First-principles data

formula & system & theory & remark & result \\
\hline
wurtzite gallium mononitride & Sn dopant on a Ga site next to a Mg dopant on a Ga site, in its lowest form at each charge & DFT-HSE06 & not checked against measurements & formation energy change ΔE_form of the defect in charge state 0 for a -1.5% hydrostatic change in cell volume 168 meV; formation energy change ΔE_form of the defect in charge state 0 for a +1.5% hydrostatic change in cell volume -164 meV; strain-induced shift in formation energy under -2% in-plane biaxial strain on (001), charge state q = 0 383 meV; strain-induced shift in formation energy under +2% in-plane biaxial strain on (001), charge state q = 0 -388 meV; change in defect formation energy at -1% strain under uniaxial stress along [100] for charge state 0, most favorable orientation 64 meV; change in defect formation energy at +1% strain under uniaxial stress along [100] for charge state 0, most favorable orientation -67 meV \\
ferroelectric orthorhombic hafnium(IV) oxide & Si dopant on a Hf site next to a Sc dopant on a Hf site, in its lowest form at each charge & DFT-HSE06 & the pair may not be bound; not checked against measurements & ΔE^f (q = -3, EF = Ev, hydrostatic, ΔV/V0 = -1.5%) 212 meV; ΔE^f (q = -3, EF = Ev, hydrostatic, ΔV/V0 = +1.5%) -206 meV; change in defect formation energy at -2% biaxial strain in the (001) plane for charge state -3, with the Fermi level at the VBM 349 meV; change in defect formation energy at +2% biaxial strain in the (001) plane for charge state -3, with the Fermi level at the VBM -528 meV; formation energy relative to the unstrained crystal at -1% strain under [100] uniaxial stress, charge -3, Fermi energy at the valence band edge 6 meV; formation energy relative to the unstrained crystal at +1% strain under [100] uniaxial stress, charge -3, Fermi energy at the valence band edge -26 meV \\